{"formula": "LaOF(110) surface", "sg": "F-43m", "case": "10.2 Å film", "xc": "PBEsol", "CBM depth below vacuum [eV]": 1.06}
{"formula": "diamond-cubic Ge", "sg": "Fd-3m", "case": "(111) surface, 9.9 Å film, hydrogen-capped", "xc": "PBEsol", "CBM depth below vacuum [eV]": 4.02}